Crystal & Space group & System & Theory & Result \\
\hline
Fr2Se2S & Cmc21 & - & r2SCAN & atomic volume 40.8 Å3/atom \\
GeSi2 & I-4m2 & [001] axis strained uniaxially by +2.4% & LDA & calculated band-gap energy 0.30 eV \\
PdIn2 & I4/mcm & - & r2SCAN & atomic volume 20.5 Å3/atom \\
ordered BaW0.5Mo0.5O4 & I-4 & - & HSE06 & E_form -2.63 eV/atom \\